At the PBEsol level, a (001)-oriented film of NiCu6 (thickness ≈ 8 Å, indexed as {311} in the underlying cubic cell, Au substituted for the outermost Cu) (remark: doubtful) shows a vertical height h between the lowest and highest atoms of 6.928 Å.

At the PBE level, a neutral F interstitial in AgAlSb4O12 [P2/m] (36-atom cell) shows a density of electronic states g(E) within roughly 0.4 eV on either side of the Fermi level of 0.143 states/eV per atom.

At the PBEsol level, a neutral Au antisite on the Fe site (AuFe) (next to 8 Fe and 4 Pt) in Fe6PtAu [P4/mmm] (supercell of 32 atoms) shows a density of electronic states g(E) within roughly 0.4 eV on either side of the Fermi level of 0.989 states/eV per atom, a spin polarisation of the electronic states near the Fermi level of -44.45 %, a total spin magnetic moment of the cell of 61.7 μB and a maximum local spin moment of 2.679 μB.

According to r2SCAN, CsKAgSbCl6 [F-43m] has a V/N of 30.2 Å³/atom.

Measurements on GaP (F-43m) find a band gap of 2.26 eV (cubic, 300 K). According to HSE06, zinc-blende GaP has a theoretical bandgap of 2.29 eV.

According to PBE, a substitutional Fe impurity at the Al site (FeAl) in Co2AlSi2 [P-3m1] (1 out of 6) has a density of electronic states g(E) within roughly 0.4 eV on either side of the Fermi level of 0.374 states/eV per atom, a spin polarisation of the electronic states near the Fermi level of -7.44 %, a total spin magnetic moment of the cell of 3.502 μB and a maximum local spin moment of 2.642 μB.

At the PW91 level, a (100)-oriented film of LiAl3 (~10 Å thick) shows a density of electronic states g(E) within roughly 0.2 eV on either side of the Fermi level of 0.395 states/eV per atom.

According to HSE06@PBE, the TaNbO5 (010) surface [P21/m] (film 7.7 angstroms in thickness) has an ionization potential of 7.69 eV.

At the PBE level, a neutral B-on-Ga antisite in calcite-type GaBO3 [R-3c] (40-atom cell) shows an average outward displacement of the defect's nearest neighbors of -0.054 Å and a maximum host-atom displacement of 0.224 Å.

According to PET-OMat-S (machine-learned potential), the Ti3Cr2N5 (100) surface [C2/m] (film 8.5 angstroms in thickness) has a surface energy per unit area of 2.24 J/m².

According to MACE-MPA-0 (machine-learned potential), Si5C2Ge3 [I-4m2] (remark: doubtful: it relaxed to a cell whose proportions differ from the given one's by over 8%; without LO-TO splitting) has a maximum zone-center phonon frequency (no LO-TO splitting) of 609 cm-1.

At the LDA level, a nanosheet of WMoSe4 [Pmmn] (number of layers: 4) shows an energy of cleavage of 0.30 J/m².

According to LDA, a neutral In vacancy (VIn) (next to 1 As and 3 P) in In2Al2PAs3 [R3m] (32-site supercell, all Δμ = 0 relative to the elemental phases) (remark: doubtful) has a formation enthalpy of 3.80 eV.

At the PBE level, the diamond cubic Si (110) surface [Fd-3m] (slab thickness 5.8 Å, H-passivated) shows an electron affinity (EA) of 3.38 eV.

At the r2SCAN+rVV10 level, Co substituting for Ni (site 2 of 3) in Ni3PtSi4 [Pm] (1 in 12) shows a ΔE_sub of -0.09 eV.

According to PBEsol, Cs2GeCS [P-6m2] (remark: without LO-TO splitting) has a maximum zone-center phonon frequency (no LO-TO splitting) of 469 cm-1.

According to LDA, the CaHfPt2 (010) surface [Amm2] (film 5.1 angstroms in thickness) has a vacuum work function of 3.95 eV.

According to LDA, InGa4P5 [R3m] has an electron band mass of 0.19 m₀.

At the PBEsol level, a substitutional Si impurity at the Ga site (SiGa) (site 2 of 3) in a sheet of GaTe (dopant: Si, 8.33%) (remark: doubtful) shows a vacuum work function of 3.56 eV.

According to PBEsol, the rutile-type PdF2 (100) surface (film 4.8 angstroms in thickness) has a vacuum work function of 6.53 eV.

According to r2SCAN, a substitutional Mg impurity at the In site (MgIn) in In3ScAl2N6 [P31m] (1 out of 9) has a ΔE_sub of -0.07 eV.

At the PBEsol level, the Mn2Fe3 (010) surface [Fmmm] (film 3.9 angstroms in thickness) (remark: doubtful) shows a vacuum work function of 4.99 eV.

At the PBE level, the CrCdSTe (11-20) surface [P3m1] (film 3.8 angstroms in thickness) (remark: doubtful: the gap is so narrow that the bands may be crossed or inverted) shows a theoretical bandgap of 0.05 eV.

According to LDA, a (10-10) film of PtCrSb2 (about 7 Å thick, with P for the outermost Sb) has a magnetization M of 0.74 μ_B/atom.

At the PBEsol level, a substitutional Al impurity at the Ir site (AlIr) in honeycomb Na2IrO3 (dopant: Al, 25%) shows a unit-cell edge length a of 5.382 Å, a cell parameter along the b axis of 9.325 Å, a unit-cell edge length c of 5.599 Å, an avg. dopant–NN distance (6 neighbors) of 1.966 Å and a relative change in volume per atom of -2.320 %.

At the PET-OMat-S (machine-learned potential) level, K3NbSe4 [R3c] shows a G_VRH of 7.79 GPa, a Young's modulus E in the Hill approximation of 19.77 GPa, an elastic modulus C11 of 26.47 GPa, an elastic modulus C12 of 8.87 GPa, an elastic modulus C13 of 8.69 GPa and an elastic modulus C33 of 23.62 GPa.

According to PET-OMAD-S (machine-learned potential), Sn2GeSeTe2 [P3m1] has an elastic modulus C44 of 30.15 GPa and a νH of 0.271.

At the r2SCAN+D3(BJ) level, N substituting for O in CaH2O2 [P-3m1] (1 in 12) shows a unit-cell edge length a of 3.578 Å, a unit-cell edge length c of 4.787 Å, a mean nearest-neighbor distance dNN of the dopant site of 1.024 Å and a relative change in volume per atom of 1.205 %.

At the PBEsol level, ScSi2NbO8 [I-4m2] shows a ΔHf of -3.01 eV/atom.

According to r2SCAN, a neutral As antisite on the Ga site (AsGa) in GaAl2As3 [C2/m] (supercell of 30 atoms) has a density of electronic states g(E) within roughly 0.4 eV on either side of the Fermi level of 0.371 states/eV per atom.

At the PBE level, the (11-20) surface of Zn2SSe [R3m] (4.0 Å film) shows a mean distance to the closest neighbouring atom of 2.307 Å, a separation of the film's two opposite outermost atomic planes of 2.508 Å and a shortest nearest-neighbor distance of 2.269 Å.

According to LDA, the PbSi5 (11-20) surface [P3m1] (film 4.0 angstroms in thickness) (remark: doubtful: it includes the strain energy of another functional's geometry) has a surface energy per unit area of 1.01 J/m².